crystal; symmetry; system; theory; average distance from each atom to its closest neighbor [angstrom]; vertical distance between the film's topmost and bottommost nuclei [angstrom]; shortest interatomic distance d_min [angstrom]
Ti₂HfN₂(100) slab; No. 71; 4.6 Å film; r2SCAN; 2.063; 2.957; 2.030